Si(001)–Si₄O₅N₂ interface, O atom (bonded to 2 Si at 1.65 to 1.67 Å with an angle of 170°; 1.4 Å from the defect's centre; 2.5 Å into the amorphous Si4O5N2 from the interface) at an O vacancy with added F (charge 0; spin moment 1 μB; 2.1 Å into the amorphous Si4O5N2 from the interface) in a stack / PBEsol ΔSCF on HSE06 geometries (remark: atoms' shifts narrowly missed their lab check; one small model of the interface; the mean of any spin-split line) / O 1s chemical shift from the average binding energy in the bulk-like region of the amorphous Si₄O₅N₂ in the absence of the defect 0.26 eV
bilayer of a-SiO₂ on top of a-InGaZnO₄, O atom (bonded to 2 Zn at 1.94 to 2.06 Å, 1 Ga at 1.97 Å and 1 In at 2.14 Å; 2.8 Å from the defect's centre; 3.4 Å into the amorphous InGaZnO4 from the interface) at an O vacancy with added N (charge -1; 0.9 Å into the amorphous InGaZnO4 from the interface) in a stack / HSE06 ΔSCF (remark: atoms' shifts narrowly missed their lab check; one small model of the interface) / O 1s chemical shift from the average binding energy in the bulk-like region of the amorphous InGaZnO₄ in the absence of the defect -0.59 eV